Relaxed structures from a DFT study of the gas-phase protolysis RhCl3 + CH3C(O)OH → Rh(CH3C(O)O)Cl2 + HCl

They can include metastable forms and fragments. Learned potentials proposed many of the starting structures.

A free molecule (2 C, 2 Cl, 3 H, 2 O and 1 Rh atoms, triplet), relaxed in ωB97X-D3(BJ):
10
pbc="F F F"
Rh -1.137 -1.633 -0.069
C 1.094 1.595 0.07
H 2.14 1.275 -0.057
H 0.995 2.092 1.043
H 0.837 2.276 -0.752
C 0.227 0.383 0.02
O -0.092 -0.273 1.068
O -0.224 -0.089 -1.076
Cl -2.018 -2.671 -1.781
Cl -1.822 -2.954 1.533

A free molecule (2 C, 2 Cl, 3 H, 2 O and 1 Rh atoms, singlet), relaxed in ωB97X-D3(BJ):
10
pbc="F F F"
Rh 0.768 -0.879 1.721
C -0.387 1.038 -1.464
H 0.435 1.374 -2.109
H -1.01 0.324 -2.025
H -1.018 1.879 -1.151
C 0.16 0.326 -0.276
O 1.274 -0.253 -0.236
O -0.535 0.241 0.818
Cl 0.1 -2.801 0.903
Cl 0.214 -1.249 3.82

The reactants' complex (2 C, 3 Cl, 4 H, 2 O and 1 Rh atoms, singlet), relaxed in ωB97X-D3(BJ):
12
pbc="F F F"
Rh 1.086 -1.594 -1.234
Cl 1.755 -3.221 -2.564
Cl -0.777 -2.532 -0.558
Cl 0.257 -0.345 -2.853
C -0.248 1.332 1.79
H -1.058 0.83 2.343
H 0.683 1.255 2.363
H -0.539 2.382 1.644
C -0.101 0.644 0.47
O 0.839 -0.132 0.252
O -1.04 0.919 -0.396
H -0.858 0.464 -1.257
